Simulation summary

With LAK on r2SCAN geometries, we obtain for an O atom (bonded to 1 In, 1 Ga and 1 Zn at 1.79 to 2.14 Å) in a-InGaZnO₄ (sample 5, generated by quenching, no defect introduced) (remark: such values missed their lab check; a learned potential made the glass) a quadrupole coupling C_Q of ¹⁷O of 5.06 MHz.
With r²SCAN, we obtain for Mn on Sn's site in rutile SnO2 (P42/mnm) (in its lowest form at each charge) (remark: not checked against measurements) a relaxation volume (charge 0) of -8.7 Å³.
Calculations on an F atom (in ClF2; bonded to Cl; F-Cl 1.77 Å) of reacted ClF3 (split into ClF2HO (with OH from the slab, with no bond to the surface) and F (on Si)) on (101)-oriented α-cristobalite SiO₂ with a single-silanol surface concentration of 4.9 × 10¹⁴ cm⁻² (0.61 nm⁻² coverage) with r2SCAN+rVV10 (remark: other products may be lower) yield a height above the adsorbate-free surface's top heavy atom of 3.4 Å.
Calculations on the reaction Ge2H6 → GeH2* + H* + GeH3* (in which further bonds part too) on bare Si₀.₅Ge₀.₅(100) in the p(2×2) buckled-dimer reconstruction (1.22 nm² supercell, gas pressure 10 Pa) with transition-state theory on rev-vdW-DF2//r2SCAN+rVV10 (remark: this method missed its lab check on sticking probabilities; a lower path may exist; one random arrangement of the alloy; other bonds change too; with estimated vibrations) yield a log10 of the net rate per site in s⁻¹, ignoring competing reactions (150 °C) of -1.8, a log10 of the net rate per site in s⁻¹, ignoring competing reactions (250 °C) of -1.5, a log10 of the net rate per site in s⁻¹, ignoring competing reactions (350 °C) of -1.4 and a log10 of the net rate per site in s⁻¹, ignoring competing reactions (450 °C) of -1.2.
Calculations on the gas-phase dissociative ionization e⁻ + GaMe2(NiPr2) → GaMe(NiPr2)⁺ + CH3 + 2 e⁻ with PBE0-D3(BJ)//ωB97X-D3(BJ) (remark: not checked against measurements) yield a thermochemical threshold energy at 0 K of 8.60 eV.
With ωB97M-V with measured sublimation enthalpies, we obtain for conversion of one Ru(CH₂CHCHCH₂)(CO)₃(g) with 4 O₂(g) to Ru(s), releasing 4 CO₂(g), 3 CO(g) and 3 H₂(g) (remark: this method missed its lab check) a reaction enthalpy at 298 K of -15.71 eV.
Calculations on the N adatom on the (110) surface of Mo (Im3̄m, #229) (step-site N bonded to 2 edge plus 1 terrace Mo neighbors, non-reconstructed (5 4 1̄) slab, steps ∥ [11̄1], 11.5 Å terraces, 8.1 Å of step per adsorbate) with r2SCAN+rVV10 on rescaled PBEsol geometries (remark: not checked against measurements) yield an energy relative to its best terrace site of 0.16 eV.
With r2SCAN+rVV10, we obtain for layered hexagonal (held flat) Al0.67Sc0.33N with Si on 6.25% of the cation sites and compensating vacancies on 2.08% of the cation sites (stress-free, one quasi-random Al28Sc16Si3N48 cell) (remark: not checked against measurements) an energy relative to the wurtzite phase of 109.7 meV per formula unit.
With B2GP-PLYP-D3(BJ)//ωB97X-D3(BJ), we obtain for gaseous Se(iPr)2 (name: diisopropylselenium) (remark: not checked against measurements) an adiabatic ionization energy of 7.83 eV.
With RPBE//rev-vdW-DF2, we obtain for the reaction Al(N(CH3)2)2* + ScBr3* → Al(N(CH3)2)2Br* + ScBr2* on Al/Sc-terminated Al3Sc(111) (remark: the top lies below the separated reactants or products) an activation barrier from the separately adsorbed reactants of 0.92 eV.
With r²SCAN, we obtain for a Zn atom (bonded to 4 O; 3.68 Å from the defect) at interstitial H (charge -1; as H on metal; nearest metals Zn at 1.6 Å, Zn at 2.7 Å, Zn at 2.8 Å, Zn at 3.0 Å and Zn at 3.2 Å) in amorphous gallium-zinc oxide (1:5 Ga:Zn) (remark: such values missed their lab check; a learned potential made the glass; usually not the lowest form at this charge; includes a lasting rearrangement of the glass) a quadrupole coupling C_Q of ⁶⁷Zn of 21.0 MHz and a field-gradient asymmetry η of 0.24.
With r2SCAN+rVV10, we obtain for (ethylcyclopentadienyl)(pyrrolyl)ruthenium adsorbed on amorphous Al₂O₃ with 7.2 OH/nm² (surface cell area 1.11 nm²) (remark: one patch of a glass that a learned potential made; the slab has a lower form) a change in the cell's dipole moment on adsorption (positive if its positive end points outward) of 0.77 e Å, a zero-point correction to the adsorption energy of 0.06 eV and a harmonic entropy of adsorption (250 °C, 1 bar) of -213 J/(mol K).
Calculations on a Ga atom (bonded to 4 O at 1.83 to 1.88 Å) in amorphous InGaZnO_x (In/Ga/Zn molar ratio 1/1/2) (sample 6, generated by quenching, no defect introduced) with r²SCAN (remark: such values missed their lab check; a learned potential made the glass) yield a quadrupole coupling C_Q of ⁷¹Ga of -11.0 MHz and a field-gradient asymmetry η of 0.82.
With r2SCAN+rVV10, we obtain for SOCl₂ on TiN(111) with surface NH groups at full coverage in the next nitrogen lattice positions (intact molecule, surface coverage 1.08 nm^-2) (remark: an idealized termination; at best metastable, as a reacted form is lower in r2SCAN+rVV10; a bond of the surface opens) a deformation energy of the surface of 2.99 eV, a deformation energy of the adsorbate of 2.45 eV, an interaction energy of the deformed adsorbate and surface of -7.33 eV, a nonlocal dispersion term of the adsorption energy of -0.24 eV, a zero-point energy change on adsorption of -0.01 eV and a highest harmonic wavenumber of the adsorbate of 804 cm-1.
Calculations on a neutral Se atom interacting with a neutral Xe atom in vacuum (lowest-energy state found, with respect to the isolated atoms) with scalar-relativistic r2SCAN (remark: not checked against measurements) yield an interaction energy (3.5 Å apart) of -0.013 eV.
With r2SCAN+rVV10, we obtain for a gain peak (mostly the umbrella of CH3 bonded to Si) in the infrared difference spectrum (after less before, reacting groups only, field normal to the surface, 20 cm-1 line width) of the step O-H* + SiMe3(NMe2) → O-SiMe3* + HNMe2 on hydroxylated (1̄11)-oriented monoclinic HfO₂ surface with 2.3 × 10¹⁴ terminal and 2.3 × 10¹⁴ bridging OH per cm² (1.3 nm² surface cell) (remark: not checked against measurements; the product may have lower forms) an infrared intensity gained (per cell, as that of one line of the same height) of 12 km/mol.